DFT results

When the (11-1) surface of BiInO4 (P21/c) is calculated with r²SCAN, the surface energy is 0.98 J/m². We ran r²SCAN+rVV10 on a TaHfSe$_4$(100) slab (C2/m) and found that its surface energy is 0.18 J/m². When a Mg$_2$Sc$_6$C(100) slab (Fm$\bar{3}$m) is calculated with r²SCAN+rVV10, the surface energy is 1.30 J/m². When the (100) surface of testibiopalladite (PdSbTe) is calculated with r²SCAN, the surface energy is 0.43 J/m².